hydroxylated hexagonal La₂O₃(0001) with a surface OH concentration of 10.0 × 10¹⁴ cm⁻², Zr atom (in Cl3Zr; bonded to 3 Cl, and to 3 O of the surface) of the adsorbed product of the step O-H* + ZrCl4 → O-ZrCl3* + HCl, adsorbed at a surface density of 0.83 × 10¹⁴ per cm²; r2SCAN on r2SCAN+rVV10 geometries (remark: one of several forms of this termination; the surface is metastable, as it has a lower form; the product may have lower forms; a little less sure, as it converged slowly); QTAIM charge of Zr in the presence of the core hole, including the hole's charge: 2.52 e; extra electrons in the adsorbate's Bader volumes with the core hole relative to the ground state (overestimate of charge transfer): 0.55
4H-SiC (space group P6₃mc), C antisite on the Si site neighboring Si-site Al, 4H polytype, charge 0, spin 1/2, on the quasi-cubic site of Si and the quasi-cubic site of Si, about C1 symmetry, nucleus: Al with 4 C at 1.95 to 2.16 Å, part of the defect, 2.16 Å from the atom with the most spin; r2SCAN on HSE06 geometries; e²qQ/h of ²⁷Al: 12.1 MHz; Voronoi spin population of the atom: 0.036 electrons
the reaction SiHI* → SiI* + H* on Mo/Si-terminated tetragonal MoSi2(110); rev-vdW-DF2 (remark: this method missed its lab check; only an estimate, as no saddle converged; further bonds break past the saddle; the top lies below the separated reactants or products); activation barrier relative to the adsorbed reactant: -0.01 eV
dehydrated a-SiO₂ surface carrying free OH groups (1.4 per nm²) alongside strained, exposed Si atoms, O atom (bonded to C and Si, and to Si of the surface) of intact adsorbed SiPh(OMe)3, adsorbed at a surface density of 0.69 × 10¹⁴ per cm²; PBEsol ΔSCF on r2SCAN+rVV10 geometries (remark: not checked against measurements; one small patch, and a learned potential made the glass; the surface is metastable, as it has a lower form; at best metastable, as a reacted form is lower); core-level O 1s binding-energy shift (relative to O bonded to C and Si in gaseous SiPh(OMe)3): 2.08 eV
reactant complex of the gas-phase abstraction Ru(Me-amd)2(CO)2 + CH3 → Ru(CH3NC(CH2)NCH3)(Me-amd)(CO)2 + CH4, doublet; Me-amd: N,N'-dimethylacetamidinate; ωB97X-D3(BJ); entropy minus the summed entropies of the isolated reactants, all at 1 bar and 298 K: -100.4 J/(mol K); Hirshfeld charge of the first reactant fragment: 0.00 e; net spin population (α − β) on the first reactant moiety: 0.02
clean (100) surface of tungsten, one impact of a neutral 8 eV He atom, normal incidence, impact line 1.29 Å from one top W atom and 1.64 Å from another top W atom, slab at 0 K; PBEsol molecular dynamics (remark: not checked against measurements; the slab relaxed to another structure in this functional; one trajectory, not a mean); maximum depth d_max of He below the topmost host atom (negative above it): 0.36 Å; peak slab-atom recoil energy: 0.48 eV
missing O atom at the (010) 180° domain wall of ferroelectric orthorhombic HfO₂ (space group Pca2₁), tetragonal mode preserved across the wall, polar layers in registry, charge state +1, defect at (0.25, 0.25, 0.25) in the nonpolar parent cell, 4-fold coordinated O site, one defect per 53 Å² of wall; PBEsol on r2SCAN+rVV10 geometries (remark: not checked against measurements; uncorrected for its images' field, which can attract the wall); energy of attraction between the defect and the domain wall (negative if they repel): 0.445 eV; absolute difference in defect energy between the two domains: 0.000 eV
non-crystalline Ga-Zn oxide of metal composition Ga:Zn = 5:1, O atom (bonded to 3 Ga; 3.02 Å from the defect) at interstitial H (charge -1; as a hydroxyl; nearest metals Ga at 2.4 Å, Ga at 2.5 Å, Ga at 2.6 Å, Ga at 3.1 Å and Ga at 3.2 Å); LAK on r2SCAN geometries (remark: such values missed their lab check; a learned potential made the glass; metals trap two of the electrons; includes a lasting rearrangement of the glass); ¹⁷O quadrupolar coupling constant C_Q: 5.44 MHz
gaseous thiophene, C atom (bonded to H and 2 C; one of 2 alike), isolated molecule; all-electron r2SCAN ΔSCF on r2SCAN+rVV10 geometries; shift in C 1s core ionisation energy relative to carbon attached to 4 H in CH₄ gas: -0.42 eV
homogeneous gas reaction in which Ir(CH₂CHCH₂)(CO)₂ oxidatively adds CH₄ to afford IrH(CH₂CHCH₂)(CH₃)(CO)₂; ωB97X-D3(BJ); S(products) − S(reactants) at 298 K and 1 bar: -147.0 J/(mol K); change in zero-point energy on reaction: 6.1 kJ/mol
polar o-Hf₀.₅Zr₀.₅O₂ with 3.12% of the cations replaced by Zn and 1.56% of the O sites left vacant as compensation, (111) layer, 0% biaxial strain, one quasi-random Zr₁₆Hf₁₅ZnO₆₃ structure, lowest polarization-inversion path found with no constraint on the path, 32 formula units; DFT-LDA (remark: not checked against measurements); energy barrier for polarization reversal: 33.5 meV per formula unit
AlAs (F-43m) with C replacing 1.56% of the Al atoms (3.4×10²⁰ cm⁻³), regularly spaced neutral dopants, constrained to the pristine r2SCAN cell, no SO coupling; TASK on r2SCAN geometries (remark: not checked against measurements; other states lie between the host-like edges); computed shift in bandgap energy from the undoped to the doped crystal (host-like band edges): -0.034 eV
Tc + Re system (two neutral atoms in free space), lowest potential curve found, separated-atom asymptote set to zero; scalar-relativistic r2SCAN (remark: not checked against measurements; r2SCAN's free Tc atom has a configuration that isn't the lowest in CCSD(T); lacks spin-orbit coupling, which matters here); interaction energy ΔE_int at 1.8 Å: -1.795 eV; interaction energy ΔE_int at 2 Å: -2.986 eV
amorphous Ga-Zn oxide (Ga:Zn = 1:5), O atom (bonded to 2 Ga and 1 Zn; 2.91 Å from the defect) at interstitial H (charge -1; as H on metal; nearest metals Zn at 1.6 Å, Zn at 1.7 Å, Zn at 2.8 Å, Zn at 3.1 Å and Zn at 3.2 Å); r²SCAN (remark: such values missed their lab check; a learned potential made the glass; usually not the lowest form at this charge; includes a lasting rearrangement of the glass); ¹⁷O quadrupolar coupling constant C_Q: 4.93 MHz; electric field gradient asymmetry parameter: 0.75
interfacial In at coincident Mo(110)/TiN(001), solute coverage 1 atom per 0.84 nm², 12:10 coincidence cell, 26.2° rotation, TiN strained -1.9% and -4.1%; RPBE (remark: the same calculation in r2SCAN missed its lab check; an idealized interface, with no sites tried inside the TiN; the fracture surfaces are metastable); Rice-Wang ΔW_sep per solute, solute retained on the cleaved Mo surface (< 0 embrittling): -1.97 eV
AlN(0001) with 0.75 F per top-layer Al atom, surface Al atom (bonded to 3 N, and to C of the adsorbate; 1.8 Å below the adsorbate-free surface's top heavy atom) beside reacted ZnEt2 (split into C2H5Zn (on F) and C2H5 (on Al)), adsorbed at a surface density of 1.00 × 10¹⁴ per cm²; r2SCAN ΔSCF on r2SCAN+rVV10 geometries (remark: its lab check passed, but had no case like this; the slab has an unscreened polarization field; the slab's own field lowers the top's lines by roughly 0.55 eV against the substrate's; its calibration, in a metal, may not carry over; other products may be lower); Al 2p3/2 core-level binding energy (CLBE, from the surface's pre-adsorption vacuum level, aligned to one measured peak): 80.50 eV
rutile GeO₂ (space group P4₂/mnm), Ge-site Tc, charge 0, spin 3/2, about D2h symmetry, nucleus: Ge with 6 O at 1.86 to 1.91 Å, 3.46 Å from the atom with the most spin, mean of 4 alike; HSE (remark: the isotropic part lacks core polarization); isotropic hyperfine coupling A_iso of the ⁷³Ge nucleus: -1.65 MHz; ⁷³Ge anisotropic hf coupling A_aniso (A∥ = A_iso + 2A_aniso): -0.14 MHz
isolated Zn adatom on H-covered Ru(0001) (1 ML H, fcc sites); r2SCAN+rVV10; nearest H neighbor distance at the minimum-energy binding site: 1.98 Å; height above the topmost atom of the clean surface at the most stable adsorption site: 1.05 Å; atoms-in-molecules (AIM) charge at the lowest-energy site: 0.46 e; magnitude of the adatom's Hirshfeld magnetic moment (spin only) at the lowest-energy site: 0.00 Bohr magnetons
transition state for the gas-phase protolysis reaction SiCl(CH₃)₃ + HI → SiClI(CH₃)₂ + CH₄, singlet reaction channel; ωB97X-D3(BJ); modulus of the imaginary frequency ω‡: 265 cm^-1; length of the additional Si-H bond between the two reactants: 1.84 Å; Mayer bond order of the additional Si–H bond between the two reactants: 0.18; Hirshfeld charge of the first reactant fragment: 0.32 e
the reaction NiCp2* + H* → Ni(Cp)* + CpH* on Ni/Si-terminated NiSi(010) (axes b < a < c); r2SCAN+rVV10//rev-vdW-DF2 (remark: this method puts whole depositions too far uphill); energy of reaction with all species adsorbed separately: -2.89 eV
diamond cubic Si (space group Fd-3m), C at an interstitial site neighboring a Sn substitutional, μ_tot(q = +1) = 1 μB, μ_tot(q = 0) = 0 μB; DD-r2SCAN; (+/0) charge transition level above the VBM: 0.33 eV; (+/0) charge transition level below the CBM: 0.82 eV
amorphous In-Ga-Zn oxide (In:Ga:Zn = 3:1:1), Zn atom (neighbours O at 1.93, 1.94 and 2.01 Å; H at 1.68 Å; nearest metal Zn at 3.03 Å; 1.68 Å from the defect) at an O vacancy holding one H (charge +1; as H on metal; the missing O was bonded to 2 In and 2 Zn; nearest metals Zn at 1.9 Å, Zn at 1.9 Å, In at 2.1 Å, In at 2.5 Å and Zn at 3.7 Å); r²SCAN (remark: not checked against measurements; a learned potential made the glass; without the cell's charged background, about 0.2 eV higher per unit of positive charge; with the core hole its sign may differ); initial-state Zn 1s binding energy relative to the average for zinc in the defect-free film: 0.52 eV; Zn 1s binding energy shift in the initial-state approximation, relative to the same atom without the defect: 0.63 eV
wurtzite BeO (space group P6₃mc), O-site F, charge -1, atom: O with 3 Be at 1.57 Å, 5.1 Å from the defect; PBEsol ΔSCF on r2SCAN geometries (remark: such values missed their lab check); O 1s core-level shift relative to the perfect crystal: -1.68 eV
amorphous GeSe, one H2O molecule; transition-state theory on r2SCAN+rVV10 (remark: not checked against measurements; a learned potential made the glass; may hold only below about 10^4 Pa; uncertain by an order of magnitude or more; a real film may be far more permeable; in some cells a lower path may be missing, or what the saddle joins is unconfirmed, or the barrier is only a lower bound for its path); log10 permeability in mol/(m s Pa) at 25 °C (dilute-gas limit, median of 5 cells): -26.6